Calculated properties

Within HSE06+D3(BJ), SbNTe (P21/c) ((001)-plane biaxial strain: +3%) (remark: without LO-TO splitting) is found to have a highest-frequency Γ mode without LO–TO splitting of 2463 cm-1. Sn3Ge2C (I-4m2) (-1% uniaxial strain along [001]) was studied in PET-OMAD-S (machine-learned potential) (remark: without LO-TO splitting), where its highest-frequency Γ mode without LO–TO splitting equals 447 cm-1. AgAs3O6 (P2/m) was studied in HSE06 hybrid DFT (remark: without LO-TO splitting), where its highest-frequency Γ mode without LO–TO splitting equals 652 cm-1. Within r2SCAN meta-GGA, Nb2MoZn (P4/mmm) (remark: without LO-TO splitting) is found to have a highest-frequency Γ mode without LO–TO splitting of 254 cm-1. Within DFT (PBEsol), AcZn2VN4 (I-42m) (+1% uniaxial strain along [001]) (remark: without LO-TO splitting) is found to have a highest-frequency Γ mode without LO–TO splitting of 779 cm-1. Within r2SCAN+D3(BJ), LiZrIrSn (F-43m) (remark: without LO-TO splitting) is found to have a highest-frequency Γ mode without LO–TO splitting of 384 cm-1. silver aluminum telluride (AgAlTe2) (R-3m) was studied in r2SCAN meta-GGA (remark: without LO-TO splitting), where its highest-frequency Γ mode without LO–TO splitting equals 307 cm-1. Within DFT (PBEsol), TaCu2In (Fm-3m) ((110)-plane biaxial strain: +2%) (remark: without LO-TO splitting) is found to have a highest-frequency Γ mode without LO–TO splitting of 189 cm-1. LaPt2Ge2 (I4/mmm) was studied in GAM (remark: without LO-TO splitting), where its highest-frequency Γ mode without LO–TO splitting equals 216 cm-1. Within PET-OMAD-S+D3(BJ) (machine-learned potential), In4GaN5 (Imm2) (remark: without LO-TO splitting) is found to have a highest-frequency Γ mode without LO–TO splitting of 627 cm-1. Within HISS+SOC, magnesium ditelluride (MgTe2) (Pnnm) (remark: without LO-TO splitting) is found to have a highest-frequency Γ mode without LO–TO splitting of 228 cm-1. TiGaSi (Cmcm) (at 12 GPa) was studied in r2SCAN meta-GGA (remark: without LO-TO splitting), where its highest-frequency Γ mode without LO–TO splitting equals 446 cm-1. ScGe2SbSeS4 (Cm) was studied in DFT (PBEsol) (remark: without LO-TO splitting), where its highest-frequency Γ mode without LO–TO splitting equals 289 cm-1. Ba2Y2LiAg3 (I4mm) (-0.5% uniaxial strain along [001]) was studied in MACE-MPA-0 (machine-learned potential) (remark: without LO-TO splitting), where its highest-frequency Γ mode without LO–TO splitting equals 279 cm-1. Within r2SCAN meta-GGA, Sn2TiO4 (P-3m1) (remark: without LO-TO splitting) is found to have a highest-frequency Γ mode without LO–TO splitting of 707 cm-1. Cd3Mn2SeTe4 (I-4m2) was studied in DFT (PBEsol) (remark: not the ground state; without LO-TO splitting), where its highest-frequency Γ mode without LO–TO splitting equals 202 cm-1. Li2BiSbSe4 (P2/m) was studied in MACE-MPA-0 (machine-learned potential) (remark: without LO-TO splitting), where its highest-frequency Γ mode without LO–TO splitting equals 234 cm-1. Within DFT (PBEsol), Cd2Y (Fd-3m) (remark: without LO-TO splitting) is found to have a highest-frequency Γ mode without LO–TO splitting of 198 cm-1. Within DFT (PBEsol), W2Cr3Fe (Amm2) (with the lattice vectors of W2Cr3Mo) (remark: without LO-TO splitting) is found to have a highest-frequency Γ mode without LO–TO splitting of 278 cm-1. Within PET-OMAD-S (machine-learned potential), Ga5P3As2 (Imm2) (remark: without LO-TO splitting) is found to have a highest-frequency Γ mode without LO–TO splitting of 362 cm-1. BeGaAlSe4 (I-4) was studied in PET-OMAD-S (machine-learned potential) (remark: without LO-TO splitting), where its highest-frequency Γ mode without LO–TO splitting equals 487 cm-1. Within PET-OMat-S (machine-learned potential), TlMgScCl6 (P312) (remark: without LO-TO splitting) is found to have a highest-frequency Γ mode without LO–TO splitting of 320 cm-1. Within DFT (PBEsol), In4AlN5 (R3m) (-1.5% uniaxial deformation along [1-100]) (remark: without LO-TO splitting) is found to have a highest-frequency Γ mode without LO–TO splitting of 739 cm-1. PbAg2S2 (P-3m1) was studied in PET-MAD-S 1.6 (machine-learned potential) (remark: without LO-TO splitting), where its highest-frequency Γ mode without LO–TO splitting equals 238 cm-1.